Calculated properties

r2SCAN+rVV10 run on sulvanite NbCu3S4 in P-43m, no. 215 finished: density-of-states mass of the electrons = 2.69 mₑ, electron mass in the lightest direction = 1.24 mₑ, electron mass in the heaviest direction = 1.24 mₑ, electrons' distance to the next band at their edge = 0.69 eV, density-of-states mass of the holes = 2.15 mₑ, hole mass in the lightest direction = 0.95 mₑ
r2SCAN meta-GGA run on InLuS2 in R-3m, no. 166 finished: density-of-states mass of the electrons = 1.85 mₑ, electron mass in the lightest direction = 0.68 mₑ, electron mass in the heaviest direction = 0.95 mₑ, electrons' distance to the next band at their edge = 0.63 eV, density-of-states mass of the holes = 0.40 mₑ, hole mass in the lightest direction = 0.16 mₑ
r2SCAN meta-GGA run on MoTl2Se4 in I-42m, no. 121 finished: density-of-states mass of the electrons = 1.88 mₑ, electron mass in the lightest direction = 0.75 mₑ, electron mass in the heaviest direction = 4.55 mₑ, electrons' distance to the next band at their edge = 0.18 eV, density-of-states mass of the holes = 2.50 mₑ, hole mass in the lightest direction = 1.00 mₑ
r2SCAN meta-GGA run on BiBO3 in R-3c, no. 167 finished: density-of-states mass of the electrons = 1.84 mₑ, electron mass in the lightest direction = 0.79 mₑ, electron mass in the heaviest direction = 1.13 mₑ, electrons' distance to the next band at their edge = 0.73 eV, density-of-states mass of the holes = 0.78 mₑ, hole mass in the lightest direction = 0.53 mₑ
r2SCAN meta-GGA run on NbRbOI4 in C2, no. 5 finished: density-of-states mass of the electrons = 2.55 mₑ, electron mass in the lightest direction = 0.79 mₑ, electron mass in the heaviest direction = 5.16 mₑ, electrons' distance to the next band at their edge = 0.92 eV, density-of-states mass of the holes = 3.01 mₑ, hole mass in the lightest direction = 0.42 mₑ
r2SCAN meta-GGA run on AgCs2SbCl6 double perovskite in Fm-3m, no. 225 finished: density-of-states mass of the electrons = 0.93 mₑ, electron mass in the lightest direction = 0.37 mₑ, electron mass in the heaviest direction = 0.37 mₑ, electrons' distance to the next band at their edge = 2.05 eV, density-of-states mass of the holes = 1.19 mₑ, hole mass in the lightest direction = 0.44 mₑ
r2SCAN meta-GGA run on InSnSeCl in P4/nmm finished: density-of-states mass of the electrons = 0.95 mₑ, electron mass in the lightest direction = 0.18 mₑ, electron mass in the heaviest direction = 1.57 mₑ, electrons' distance to the next band at their edge = 0.11 eV, density-of-states mass of the holes = 0.45 mₑ, hole mass in the lightest direction = 0.11 mₑ
r2SCAN+rVV10 run on AlYS3 in Ama2, no. 40 finished: density-of-states mass of the electrons = 1.18 mₑ, electron mass in the lightest direction = 0.31 mₑ, electron mass in the heaviest direction = 3.71 mₑ, electrons' distance to the next band at their edge = 0.14 eV, density-of-states mass of the holes = 3.86 mₑ, hole mass in the lightest direction = 0.90 mₑ
r2SCAN+rVV10 run on VNbS6 in P-1, no. 2 finished: density-of-states mass of the electrons = 1.95 mₑ, electron mass in the lightest direction = 0.36 mₑ, electron mass in the heaviest direction = 14.75 mₑ, electrons' distance to the next band at their edge = 0.14 eV, density-of-states mass of the holes = 6.64 mₑ, hole mass in the lightest direction = 1.63 mₑ
r2SCAN meta-GGA run on ordered Mg0.5Cd0.5O in R-3m, no. 166 finished: density-of-states mass of the electrons = 0.26 mₑ, electron mass in the lightest direction = 0.24 mₑ, electron mass in the heaviest direction = 0.28 mₑ, electrons' distance to the next band at their edge = 4.78 eV, density-of-states mass of the holes = 10.63 mₑ, hole mass in the lightest direction = 0.78 mₑ
r2SCAN meta-GGA run on rock-salt BaO in Fm-3m, no. 225 finished: density-of-states mass of the electrons = 1.185 mₑ, electron mass in the lightest direction = 0.508 mₑ, electron mass in the heaviest direction = 0.508 mₑ, electrons' distance to the next band at their edge = 4.28 eV, density-of-states mass of the holes = 3.759 mₑ, hole mass in the lightest direction = 1.035 mₑ; vs expt.: BaO (phase not stated): electron mass 0.59 m_e (600 K, Hall mobility)
r2SCAN meta-GGA run on Cu2WSe4 in I-42m finished: density-of-states mass of the electrons = 3.63 mₑ, electron mass in the lightest direction = 1.53 mₑ, electron mass in the heaviest direction = 8.91 mₑ, electrons' distance to the next band at their edge = 0.48 eV, density-of-states mass of the holes = 2.71 mₑ, hole mass in the lightest direction = 0.61 mₑ
r2SCAN+rVV10 run on In3AgK2Se6 in C2/c, no. 15 finished: density-of-states mass of the electrons = 0.21 mₑ, electron mass in the lightest direction = 0.20 mₑ, electron mass in the heaviest direction = 0.25 mₑ, electrons' distance to the next band at their edge = 0.72 eV, density-of-states mass of the holes = 3.79 mₑ, hole mass in the lightest direction = 0.86 mₑ
r2SCAN meta-GGA run on Ag2BaS2 in P-3m1, no. 164 finished: density-of-states mass of the electrons = 0.22 mₑ, electron mass in the lightest direction = 0.22 mₑ, electron mass in the heaviest direction = 0.25 mₑ, electrons' distance to the next band at their edge = 1.73 eV, density-of-states mass of the holes = 1.49 mₑ, hole mass in the lightest direction = 0.66 mₑ
r2SCAN+rVV10 run on MnBi2Te4 in R-3m, no. 166 finished: density-of-states mass of the electrons = 1.05 mₑ, electron mass in the lightest direction = 0.31 mₑ, electron mass in the heaviest direction = 1.01 mₑ, electrons' distance to the next band at their edge = 0.26 eV, density-of-states mass of the holes = 0.69 mₑ, hole mass in the lightest direction = 0.63 mₑ
r2SCAN+rVV10 run on NbOBr2 in C2, no. 5 finished: density-of-states mass of the electrons = 1.71 mₑ, electron mass in the lightest direction = 0.48 mₑ, electron mass in the heaviest direction = 11.43 mₑ, electrons' distance to the next band at their edge = 0.62 eV, density-of-states mass of the holes = 14.50 mₑ, hole mass in the lightest direction = 4.95 mₑ
r2SCAN+rVV10 run on CaNa2SbH in P4/mmm, no. 123 finished: density-of-states mass of the electrons = 0.80 mₑ, electron mass in the lightest direction = 0.44 mₑ, electron mass in the heaviest direction = 0.47 mₑ, electrons' distance to the next band at their edge = 0.00 eV, density-of-states mass of the holes = 0.94 mₑ, hole mass in the lightest direction = 0.36 mₑ
r2SCAN+D4 run on ordered Zr0.5Ti0.5NI in Pmm2, no. 25 finished: density-of-states mass of the electrons = 1.23 mₑ, electrons' least distance to the next band, among the states near their edge = 1.33 eV, electron mass in the lightest direction = 0.30 mₑ, electrons' distance to the next band at their edge = 1.53 eV, density-of-states mass of the holes = 0.58 mₑ, holes' least distance to the next band, among the states near their edge = 0.35 eV
r2SCAN meta-GGA run on ZnMgC in F-43m, no. 216 finished: density-of-states mass of the electrons = 0.107 mₑ, electron mass in the lightest direction = 0.114 mₑ, electron mass in the heaviest direction = 0.114 mₑ, electrons' distance to the next band at their edge = 4.92 eV, density-of-states mass of the holes = 2.082 mₑ, hole mass in the lightest direction = 0.56 mₑ
r2SCAN+U run on TlMnIO6 in P312 finished: density-of-states mass of the electrons = 6.50 mₑ, electrons' least distance to the next band, among the states near their edge = 0.08 eV, electron mass in the lightest direction = 4.53 mₑ, electron mass in the heaviest direction = 6.93 mₑ, electrons' distance to the next band at their edge = 0.32 eV, density-of-states mass of the holes = 0.87 mₑ
r2SCAN meta-GGA run on Na5NbO5 in C2/c finished: density-of-states mass of the electrons = 0.57 mₑ, electron mass in the lightest direction = 0.52 mₑ, electron mass in the heaviest direction = 0.62 mₑ, electrons' distance to the next band at their edge = 0.89 eV, density-of-states mass of the holes = 10.81 mₑ, hole mass in the lightest direction = 4.69 mₑ
r2SCAN+rVV10 run on Zr2OsPtSb2 in P-4m2 finished: density-of-states mass of the electrons = 2.33 mₑ, electron mass in the lightest direction = 0.74 mₑ, electron mass in the heaviest direction = 1.40 mₑ, electrons' distance to the next band at their edge = 0.29 eV, density-of-states mass of the holes = 0.84 mₑ, hole mass in the lightest direction = 0.43 mₑ
r2SCAN meta-GGA run on SrBON in P21/c, no. 14 finished: density-of-states mass of the electrons = 0.66 mₑ, electron mass in the lightest direction = 0.49 mₑ, electron mass in the heaviest direction = 0.97 mₑ, electrons' distance to the next band at their edge = 0.73 eV, density-of-states mass of the holes = 8.96 mₑ, hole mass in the lightest direction = 3.82 mₑ
r2SCAN+U+rVV10 run on MnRb2Br4 in I4/mmm, no. 139 finished: density-of-states mass of the electrons = 0.51 mₑ, electrons' least distance to the next band, among the states near their edge = 0.18 eV, electron mass in the lightest direction = 0.39 mₑ, electron mass in the heaviest direction = 1.13 mₑ, electrons' distance to the next band at their edge = 0.28 eV, density-of-states mass of the holes = 2.90 mₑ